Calculated properties

At the r2SCAN meta-GGA level, the (010) facet of Hf3C2N (Immm) (Hf3C2N termination above Hf3C2N) shows an outer atoms move out from slab middle (C) of 0.00 Å, an outer atoms move out from slab middle (Hf) of -0.11 Å and an outer atoms move out from slab middle (N) of -0.04 Å.

At the r2SCAN meta-GGA level, the (111) facet of AuCu3-type ScIn3 (Pm-3m) (ScIn3 termination above ScIn3) shows an outer atoms move out from slab middle (Sc) of -0.16 Å and an outer atoms move out from slab middle (In) of 0.24 Å.

At the r2SCAN meta-GGA level, the (010) facet of Sm3Ru (Pnma) (Sm termination above SmRu) shows an outer atoms move out from slab middle (Sm) of -0.11 Å.

According to r2SCAN meta-GGA, the (0001) facet of MgHf2Rh4Zn (R-3m) (a half layer of Mg termination above Rh) has an outer atoms move out from slab middle (Mg) of 0.06 Å.

At the r2SCAN meta-GGA level, the (10-1) facet of Ti4CN3 (P2/c) (Ti4CN3 termination above Ti4CN3) shows an outer atoms move out from slab middle (N) of 0.01 Å and an outer atoms move out from slab middle (C) of 0.08 Å.

At the r2SCAN meta-GGA level, the (001) surface of HoCuS2 (Pnma) (ending in Cu over half a plane of S and 2 Ho) shows an outer atoms move out from slab middle (Cu) of -0.36 Å.

At the r2SCAN+rVV10 level, the (100) facet of PtPb3Bi (P42/mnm) (Bi termination above Pb) shows an outer atoms move out from slab middle (Bi) of -0.01 Å.

At the r2SCAN meta-GGA level, the (20-1) facet of Ta5Se8 (C2/m) (a half layer of Ta termination above Se) shows an outer atoms move out from slab middle (Ta) of -0.69 Å.

According to r2SCAN meta-GGA, the (001) facet of Rb4B9S9 (P-1) (Rb termination above S) has an outer atoms move out from slab middle (Rb) of -0.07 Å.

According to r2SCAN meta-GGA, the (101) surface of PrNi2P2 (I4/mmm) (ending in P over Ni) has an outer atoms move out from slab middle (P) of -0.08 Å.

At the r2SCAN meta-GGA level, the (013) facet of Na2Pd3O4 (Immm) (NaO termination above Pd) shows an outer atoms move out from slab middle (Na) of -0.08 Å and an outer atoms move out from slab middle (O) of -0.28 Å.

According to r2SCAN meta-GGA, the (010) surface of Mn3Ta2S8 (Pbam) (ending in S over Mn and S) has an outer atoms move out from slab middle (S) of -0.01 Å.

According to r2SCAN+rVV10, the (001) facet of cesium tetrachlorochromate(II) (I4/mmm) (CsCl termination above CrCl2) has an outer atoms move out from slab middle (Cs) of -0.03 Å and an outer atoms move out from slab middle (Cl) of 0.00 Å.

According to r2SCAN+rVV10, the (10-1) facet of C6H6CuN8O4 (P21/c) (OH termination above N) has an outer atoms move out from slab middle (O) of 0.06 Å and an outer atoms move out from slab middle (H) of 0.29 Å.

At the r2SCAN meta-GGA level, the (111) facet of Ca2GaNbO6 (C2/m) (2 O termination above O) shows an outer atoms move out from slab middle (O) of -0.15 Å.

According to r2SCAN meta-GGA, the (112) facet of PrIrIn5 (P4/mmm) (2 In termination above PrIrIn) has an outer atoms move out from slab middle (In) of 0.15 Å.

According to r2SCAN meta-GGA, the (112) facet of spinel Cu2GeO4 (a half layer of O termination above a half layer of Cu, a half layer of O and O) has an outer atoms move out from slab middle (O) of -0.10 Å.

According to r2SCAN meta-GGA, the (31-42) facet of Sr6ScGa(BO3)6 (R-3) (SrO (out of Sr2B3O4) termination above a half layer of O, a half layer of O, SrB3O3 (out of Sr2B3O4) and SrO) has an outer atoms move out from slab middle (O) of 0.02 Å and an outer atoms move out from slab middle (Sr) of -0.18 Å.

At the r2SCAN meta-GGA level, the (011) facet of AgPS (Pnma) (Ag termination above P) shows an outer atoms move out from slab middle (Ag) of -0.56 Å.

At the r2SCAN meta-GGA level, the (0001) facet of ZrAgAl (P-6m2) (a half layer of Zr termination above AgAl) shows an outer atoms move out from slab middle (Zr) of -0.38 Å.

According to r2SCAN meta-GGA, the (010) facet of Ca3MgIn (Cmcm) (2 Ca termination above MgIn) has an outer atoms move out from slab middle (Ca) of -0.05 Å.

According to r2SCAN+rVV10, the (011) facet of black phosphorus (P) (P termination above P) has an outer atoms move out from slab middle (P) of -0.49 Å.

According to r2SCAN meta-GGA, the (110) facet of lithiowodginite (LiTa3O8) (O termination above O) has an outer atoms move out from slab middle (O) of 0.08 Å.

According to r2SCAN+rVV10, the (010) surface of C12H24MgO2 (P-1) (ending in H (out of H2C) over H (out of 4 H), H, half a plane of C, half a plane of C, 3 H (out of 4 H), H, HC (out of H2C) and H2C) has an outer atoms move out from slab middle (H) of 0.03 Å.

At the r2SCAN meta-GGA level, the (010) facet of NaCuZr2F11 (P-1) (a half layer of CuF2 termination above F) shows an outer atoms move out from slab middle (Cu) of -0.95 Å.

At the r2SCAN meta-GGA level, the (10-11) facet of D019 Fe3Sn (P63/mmc) (2 Fe termination above Sn) shows an outer atoms move out from slab middle (Fe) of -0.27 Å.

At the r2SCAN meta-GGA level, the (010) facet of Sr2Pd2Ge (Fdd2) (a half layer of Ge termination above Sr) shows an outer atoms move out from slab middle (Ge) of -0.31 Å.

According to r2SCAN meta-GGA, the (010) facet of LaPt (Cmcm) (La termination above Pt) has an outer atoms move out from slab middle (La) of -0.05 Å.

According to r2SCAN meta-GGA, the (310) facet of yttrium oxysulfate (C2/c) (O termination above 4 O) has an outer atoms move out from slab middle (O) of -0.05 Å.

According to r2SCAN meta-GGA, the (10-1) facet of NiPt3Si4 (P21/m) (PtSi termination above Ni) has an outer atoms move out from slab middle (Si) of -0.06 Å and an outer atoms move out from slab middle (Pt) of -0.11 Å.

At the r2SCAN meta-GGA level, the (10-1) facet of Ca3Al2TiO8 (P21) (CaAl termination above O) shows an outer atoms move out from slab middle (Ca) of 0.12 Å and an outer atoms move out from slab middle (Al) of -0.62 Å.

According to r2SCAN meta-GGA, the (100) facet of TiRhIrZn (F-43m) (a half layer of RhIr termination above TiZn) has an outer atoms move out from slab middle (Ir) of -0.24 Å and an outer atoms move out from slab middle (Rh) of -0.24 Å.